With r2SCAN meta-GGA, we obtain for a Sc3As2(201) slab (space group Pnma, orthorhombic) a work function Φ of 3.22 eV.
With DFT (PBEsol), we obtain for a HfTi4N(10-1) slab (space group C2/c, monoclinic) a work function Φ of 3.49 eV.
With r2SCAN+rVV10, we obtain for a CaAc2Ge2(310) slab (space group P4/mbm, tetragonal) a work function Φ of 3.13 eV.
Calculations on an Y5AlTe4(001) slab (space group I4/m, tetragonal) with r2SCAN meta-GGA yield a work function Φ of 3.19 eV.
With r2SCAN meta-GGA, we obtain for a Pd5Te2(311) slab (space group C2/c, monoclinic) a work function Φ of 4.74 eV.
With r2SCAN meta-GGA, we obtain for a ScZr4N5(001) slab (space group I4/m, tetragonal) a work function Φ of 2.01 eV.
Calculations on a Ti10In3Sb3(10-12) slab (space group P-62m, hexagonal) with r2SCAN meta-GGA yield a work function Φ of 4.23 eV.
With r2SCAN meta-GGA, we obtain for a Gd3Ni7B2(10-10) slab (space group P63/mmc, hexagonal) a work function Φ of 3.31 eV.
With r2SCAN meta-GGA, we obtain for a Hf2CuSi4(171) slab (space group Cmcm, orthorhombic) a work function Φ of 4.45 eV.
Calculations on the (411) surface of Ir5Pt4 (space group I4/mmm) with r2SCAN meta-GGA yield a work function Φ of 5.41 eV.
With r2SCAN meta-GGA, we obtain for a Pd5InAl2(116) slab (space group I4/mmm, tetragonal) a work function Φ of 4.65 eV.
With r2SCAN meta-GGA, we obtain for the (110) surface of Ti4N (space group Cmmm) a work function Φ of 3.88 eV.